compound  symmetry  theory  length of lattice vector a [Å]  unit-cell edge length c [Å]  crystal density [g cm⁻³]  mean nearest-neighbor separation [Å]
trigonal AlB7P6As2  P3m1, trigonal  r2SCAN  3.269  22.42  3.507  2.013